Simulation summary

When Ca$_2$Sn$_3$O$_8$ (calcium tin oxide) (space group R$\bar{3}$m, no. 166) is calculated with r²SCAN, the density is 5.18 g/cm³, the energy above competing phases is 27 meV/atom and the cohesive energy is 5.15 eV/atom.
We ran r2SCAN+rVV10 on Zn$_2$SiSe$_4$ (space group I$\bar{4}$2m, no. 121) and found that its density is 4.79 g/cm³, its energy above competing phases is 5 meV/atom and its cohesive energy is 3.40 eV/atom.
When ZrNiGe half-Heusler is calculated with GGA-PBEsol, the density is 7.50 g/cm³ and the energy above competing phases is 19 meV/atom.
We ran r2SCAN+U on delafossite cuprous ferrite (space group R$\bar{3}$m, no. 166) and found that its density is 5.48 g/cm³ and its energy above competing phases is 7 meV/atom. In the lab, CuFeO2 (R-3m) shows a density of 5.503 g/cm³ (delafossite, calculated from lattice constants, X-ray cell).
We ran r²SCAN on Ca$_5$SnSi$_2$O$_8$I$_4$ (space group P1, no. 1) and found that its density is 3.92 g/cm³, its energy above competing phases is 26 meV/atom and its cohesive energy is 5.20 eV/atom.
When RbTlCdSe$_3$ (rubidium thallium cadmium selenide) (space group C2, no. 5) is calculated with r2SCAN+rVV10, the density is 5.52 g/cm³, the energy above competing phases is 1 meV/atom and the cohesive energy is 2.89 eV/atom.
We ran r²SCAN on intermetallic MnCo$_2$Al$_3$ (space group P$\bar{3}$m1, no. 164) and found that its density is 5.72 g/cm³, its cohesive energy is 4.31 eV/atom and its states at Fermi level is 0.343 per eV per atom.
When SrSnV$_2$MoO$_{11}$ (space group Cc, no. 9) is calculated with r²SCAN, the density is 4.13 g/cm³ and the cohesive energy is 5.64 eV/atom.